At the DFT-HSE06 level, Si dangling-bond defect of the Si_2O≡Si type near the interface of HfO2 on Si(001) (0.4 Å into the Si from interface 1, the upper (001) face of Si against HfO2, total charge +1, reaction: Si-H → bare Si + H in a nearby bond) (remark: one path at one site in one model; this method missed its lab check) shows a back-reaction barrier, Eb,rev of 0.90 eV.
At the r2SCAN molecular dynamics level, one impact of a neutral 25 eV Ar atom on a-SiO2 with OH (reconstructed) (incident along the normal, on a line that passes 1.06 Å from O 2.2 Å below the top and 1.50 Å from Si 2.4 Å below the top, slab at 0 K, depths below the host's highest atom, negative above it) (remark: the total energy wasn't well conserved; one trajectory, not a mean; a learned potential made the glass) shows a projectile KE after 36 fs of 9.14 eV, a projectile KE after 46.5 fs of 7.31 eV, a projectile KE after 87 fs of 1.93 eV, a projectile KE after 147 fs of 2.69 eV, a projectile KE after 180 fs of 2.94 eV and a projectile KE after 229.5 fs of 2.92 eV.
At the DD-r2SCAN level, a defect pair of a chlorine-on-oxygen substitution and an yttrium-on-zirconium substitution in monoclinic zirconium dioxide (in its lowest form at each charge) (remark: not checked against measurements) shows a relaxation volume in charge state -1 with the Fermi level at the valence band maximum of 11.1 Å^3 and a relaxation volume at charge -1, Fermi level at the bottom of the conduction band of 10.8 Å^3.
At the HSE06-D3(BJ)//r2SCAN+rVV10 level, the reaction (O)2Ti(NMe2)2* + H2O → (O)2Ti(NMe2)(OH)* + HNMe2 (co-reactant's ligand exchange; following O-H* + Ti(NMe2)4 → O-Ti(NMe2)3* + HNMe2 and then O-H* + O-Ti(NMe2)3* → (O)2Ti(NMe2)2* + HNMe2; the grafted Ti is bonded to two O of the surface) on hydroxylated anatase TiO2(001), with 4.7 terminal OH per nm² (1.28 nm² cell) (remark: not checked against measurements; other bonds change too; the starting fragment isn't quite the equation's) shows an adsorption energy before reaction (negative if bound) of -0.89 eV.
At the r2SCAN on r2SCAN+rVV10 geometries level, a Sb atom (in Cl2Sb; bonded to 2 Cl, and to N of the surface) of the adsorbed product of the step N-H* + SbCl3 → N-SbCl2* + HCl on NH2/NH-terminated β-Si3N4(0001) with 6.0 NH2 nm⁻² and 6.0 NH nm⁻² (coverage 0.67 per nm²) (remark: the product may have lower forms; less sure, as electrons probably drifted into a level that the hole pulls down) shows a Q_Bader of Sb (final state, incl. core-hole charge) of 1.79 e and a core-hole-induced increase in the adsorbate's Bader electron count (overestimates CT) of 0.39.
At the r2SCAN on HSE06 geometries level, a defect pair of a beryllium-on-gallium substitution and a beryllium-on-gallium substitution in gallium(III) nitride (charge -1, spin 1/2, about Cs symmetry, nucleus: N with 1 Be at 1.77 Å and 2 Ga at 1.94 Å, with the most spin) shows an e²Qq/h (¹⁴N) of 4.50 MHz and an atomic spin population (Voronoi partitioning) of 0.788 electrons.
According to r2SCAN+rVV10, the band of the O-H stretch of hydrogen-bonded OH bonded to Hf (one mode per cell) at the reacting site before the step O-H* + MoO2Cl2 → O-MoO2Cl* + HCl on amorphous HfO2 with 6.7 OH per nm² (1.2 nm² cell) (remark: one small patch, and a learned potential made the glass) has an avg. bond length (stretching bonds) of 0.970 Å, a Cartesian harmonic force constant k coupling the two atoms along their bond of 45.8 eV/Å² and a dHB(H···O) of 2.19 Å.
At the DFT-r2SCAN level, an O atom (bonded to 2 In and 2 Zn; 3.37 Å from the defect) at an O vacancy holding one H (charge -1; as H on metal; the missing O was bonded to 3 In and 1 Zn; nearest metals In at 1.8 Å, In at 2.2 Å, Zn at 2.2 Å, In at 2.3 Å and Zn at 3.7 Å) in amorphous In-Ga-Zn oxide (In:Ga:Zn = 2:1:2) (remark: such values missed their lab check; a learned potential made the glass; it may ionize in a larger cell; metals trap two of the electrons, and in HSE06 such forms are almost never as stable as charge +1) shows a NQCC C_Q for ¹⁷O of -1.98 MHz and a quadrupole asymmetry parameter η of 0.86.
At the r2SCAN + Kubo-Greenwood on PBEsol geometries level, niobium atoms randomly occupying scandium lattice sites in scandium trialuminide (Pm-3m) (2.9 per 100 lattice sites, or 12% of the Sc sites, atoms at rest, averaged over directions) (remark: the extrapolation to zero broadening is over 20% unsure) shows a residual resistivity ρ0 of 15.6 micro-ohm cm and a residual resistivity per unit defect concentration of 5.4 μΩ cm per % of sites.
At the PBEsol on r2SCAN geometries level, Mg migration by the vacancy mechanism in NbSi2 (P6222) (on Si's site, paired with a vacancy of Si) (remark: not checked against measurements; activation energies built on it missed their lab check) shows an Em along [001] of 0.95 eV, an upper bound on the barrier to 3D long-range migration, Em of 1.33 eV and a highest transition-state energy among the impurity hops, referenced to the ground-state impurity–vacancy complex of 0.37 eV.
At the HSE06-D3(BJ)//r2SCAN+rVV10 level, the reaction Si-H* + P(NMe2)3 → Si-P(NMe2)2* + HNMe2 (ligand exchange on a hydrogen-ended surface) on Si(100)-2×1 slab with the dangling bond of every dimer atom saturated by one H (1.18 nm² cell) (remark: not checked against measurements) shows a reactant adsorption energy (negative if bound) of -0.60 eV, a ΔE_rxn (separated reactants → separated products) of -0.55 eV and a reaction energy ΔE at the best site sampled, with reactants and products at infinite separation of -0.69 eV.
At the PBEsol ΔSCF on HSE06 geometries level, an O atom (bonded to 1 Al at 1.76 Å, 1 Ga at 1.85 Å and 1 Mg at 1.99 Å; bonded to the added Mg; 0.5 Å into the amorphous Al2O3 from the interface) at a Ga dangling bond (backed by two As and one O) with Mg in place of the Ga (charge 0; at the interface) in a stack of Al2O3 on the Ga-terminated GaAs(001) surface (remark: atoms' shifts narrowly missed their lab check; one small model of the interface; includes a wider rearrangement of the stack; atoms move off their sites; the defect has rebonded away from its first site) shows an O 1s core-level shift (CLS) referenced to the same atom in the defect-free cell of -0.05 eV, a contribution of initial-state effects to the oxygen 1s XPS shift compared with the same atom without the defect of -0.08 eV and a final-state contribution to the O 1s core-level shift relative to the same atom without the defect of 0.03 eV.